Within vdW-DF2, Sc3BiO [Pm-3m] (remark: without LO-TO splitting) is found to have a top zone-centre optical mode of 347 cm-1.

Zr2MnIr2RhAl2 [P-4m2] was studied in HSE06 (remark: without LO-TO splitting), where its top zone-centre optical mode equals 371 cm-1.

Nd2InNO3 [I4mm] was studied in MACE-MPA-0 (machine-learned potential) (remark: without LO-TO splitting), where its top zone-centre optical mode equals 616 cm-1.

Cr6CoAl [P4/mmm] was studied in SevenNet-l3i5 (machine-learned potential) (remark: without LO-TO splitting), where its top zone-centre optical mode equals 319 cm-1.

Ag2AuIn [P4/mmm] was studied in PET-OMat-S (machine-learned potential) (remark: without LO-TO splitting), where its top zone-centre optical mode equals 135 cm-1.

Within PET-MAD-S 1.6 (machine-learned potential), Y4HfN5 [I4/m] (remark: without LO-TO splitting) is found to have a top zone-centre optical mode of 507 cm-1.

Within MEAM (force field), Ni3Co4 [I4/mmm] (remark: without LO-TO splitting) is found to have a top zone-centre optical mode of 302 cm-1.

C8H10 [Pbca] (biaxially strained by -1.5% in the (100) plane) was studied in rVV10 (remark: without LO-TO splitting), where its top zone-centre optical mode equals 3340 cm-1.

Within PBEsol, Cs4KCuO2Se [P4/mmm] (remark: without LO-TO splitting) is found to have a top zone-centre optical mode of 618 cm-1.

C32H34N2O2S2 [P-1] (pressurized to 3 GPa) was studied in PET-OMat-S+D3(BJ) (machine-learned potential) (remark: without LO-TO splitting), where its top zone-centre optical mode equals 3194 cm-1.

Within GFN1-xTB (tight binding), Nb8Ag [I4/mmm] (remark: without LO-TO splitting) is found to have a top zone-centre optical mode of 207 cm-1.

Within SevenNet-0 (machine-learned potential), Hf3TaAu8 [Immm] (remark: without LO-TO splitting) is found to have a top zone-centre optical mode of 162 cm-1.

K3TaSe3Te [Cmc21] was studied in PET-OMat-S (machine-learned potential) (remark: without LO-TO splitting), where its top zone-centre optical mode equals 280 cm-1.

Within Stillinger-Weber (force field), HgCdSTe [R3m] (remark: without LO-TO splitting) is found to have a top zone-centre optical mode of 328 cm-1.

CsBe4Sb3 [P4/mmm] was studied in MACE-MPA-0 (machine-learned potential) (remark: without LO-TO splitting), where its top zone-centre optical mode equals 426 cm-1.

Within r2SCAN, CdZrN2 [I4_1/amd] (remark: without LO-TO splitting) is found to have a top zone-centre optical mode of 517 cm-1.